First-principles data

| formula | system | functional | remark | 0 K thermochemical limit for the reaction [eV] |
|---|---|---|---|---|
| dissociative electron attachment to gas-phase Hf(SH)4 yielding rearranged Hf(SH)3⁻ and SH | - | r²SCAN-D4//ωB97X-D3(BJ) | not checked against measurements | 0.61 |
| the gas-phase dissociative electron attachment e⁻ + TaFCl3 → TaCl3 + F⁻ | - | B2GP-PLYP-D3(BJ)//ωB97X-D3(BJ) | not checked against measurements; a ground state's spin is unsure | 2.51 |
| the gas-phase dissociative electron attachment e⁻ + Hdmap → dmap⁻ + H | parent molecule: 1-dimethylamino-2-propanol, dmap: 1-dimethylamino-2-propoxyl radical | CCSD(T)//ωB97X-D3(BJ) | not checked against measurements | 2.61 |
| gas-phase ion-pair formation e⁻ + InF3(SMe2) → InF3⁻ + Me2S⁺ + e⁻ | - | B2GP-PLYP-D3(BJ)//ωB97X-D3(BJ) | not checked against measurements | 7.40 |
| gas-phase dissociative electron attachment e⁻ + Zn(NHMe)2 → Zn(NHMe) + NHMe⁻ | - | ωB97M-V//ωB97X-D3(BJ) | not checked against measurements | 2.88 |
| ionizing electron–CF3CHF collision in the gas phase that yields the CF3 cation, a neutral CHF fragment and 2 free electrons | parent molecule: 1,2,2,2-tetrafluoroethyl radical | CCSD(T)//ωB97X-D3(BJ) | not checked against measurements | 12.87 |
| gas-phase dissociative electron attachment e⁻ + SeMe(NHMe) → SeMe⁻ + NHMe | - | r²SCAN-D4//ωB97X-D3(BJ) | not checked against measurements | 0.37 |
| gas-phase dissociative ionization e⁻ + NiCpH → NiCp + H⁺ + 2 e⁻ | - | ωB97M-V//ωB97X-D3(BJ) | not checked against measurements | 16.20 |
| gas-phase dissociative ionization e⁻ + In(Me-amd) → In⁺ + Me-amd + 2 e⁻ | Me-amd: N,N'-dimethylacetamidinato | ωB97M-V//ωB97X-D3(BJ) | not checked against measurements | 8.98 |
| the gas-phase dissociative electron attachment e⁻ + MoOCl(NH2) → MoO(NH2) + Cl⁻ | - | B2GP-PLYP-D3(BJ)//ωB97X-D3(BJ) | not checked against measurements; a ground state's spin is unsure | 0.95 |
| gas-phase dissociative electron attachment e⁻ + AlH2(OMe) → AlH(OMe) + H⁻ | - | PBE0-D3(BJ)//ωB97X-D3(BJ) | not checked against measurements | 2.78 |
| the gas-phase dissociative ionization e⁻ + WClBr → WCl⁺ + Br + 2 e⁻ | - | B2GP-PLYP-D3(BJ)//ωB97X-D3(BJ) | not checked against measurements; a ground state's spin is unsure | 11.85 |
| gas-phase dissociative electron attachment e⁻ + Mg(NMe2)(OH) → Mg(NMe2) + OH⁻ | - | r²SCAN-D4//ωB97X-D3(BJ) | not checked against measurements | 2.84 |
| Al(OH)2⁺ formation from gas-phase AlF(OH)2 (e⁻ + AlF(OH)2 → Al(OH)2⁺ + F + 2e⁻) | - | PBE0-D3(BJ)//ωB97X-D3(BJ) | not checked against measurements; a structure keeps a stray imaginary mode | 13.86 |
| gas-phase dissociative electron attachment e⁻ + Ru(CO)(CNMe) → Ru(CO) + CNMe⁻ (as loosely held pieces) | CNMe: methyl isocyanide | ωB97M-V//ωB97X-D3(BJ) | not checked against measurements; unsure, as CCSD(T) disagrees; a ground state's spin is unsure | 1.74 |
| gas-phase ion-pair formation e⁻ + MoOCl(NMe2) → MoCl(NMe2)⁺ + O⁻ + e⁻ | - | PBE0-D3(BJ)//ωB97X-D3(BJ) | not checked against measurements; a ground state's spin is unsure | 11.80 |
| electron-induced cleavage of a free Te(SH)2 molecule into neutral Te(SH), the SH⁺ fragment ion and 2 outgoing electrons | - | ωB97M-V//ωB97X-D3(BJ) | not checked against measurements | 12.54 |
| gas-phase dissociative electron attachment e⁻ + TaMeCl → TaMe + Cl⁻ | - | ωB97M-V//ωB97X-D3(BJ) | not checked against measurements; a ground state's spin is unsure | 1.10 |
| ReOF2⁺ formation from gas-phase ReOF3 (e⁻ + ReOF3 → ReOF2⁺ + F + 2e⁻) | - | ωB97M-V//ωB97X-D3(BJ) | not checked against measurements; a ground state's spin is unsure | 13.74 |
| the gas-phase dissociative electron attachment e⁻ + BH3(py) → BH2(py) + H⁻ | py: pyridine | ωB97M-V//ωB97X-D3(BJ) | not checked against measurements | 2.21 |
| the gas-phase ion-pair formation e⁻ + WCp2H2 → WCp2H⁺ + H⁻ + e⁻ | - | r²SCAN-D4//ωB97X-D3(BJ) | not checked against measurements | 8.32 |
| gas-phase dissociative ionization e⁻ + SiH2F(NsBu2) → SiH2F + NsBu2⁺ (rearranged) + 2 e⁻ | - | r²SCAN-D4//ωB97X-D3(BJ) | not checked against measurements | 8.43 |
| GeH + I⁺ + 2e⁻ channel in the electron ionization of gas-phase GeHI | - | ωB97M-V//ωB97X-D3(BJ) | not checked against measurements | 13.02 |
| the gas-phase dissociative ionization e⁻ + CuCl(N2) → Cu(N2)⁺ + Cl + 2 e⁻ | - | ωB97M-V//ωB97X-D3(BJ) | not checked against measurements | 11.43 |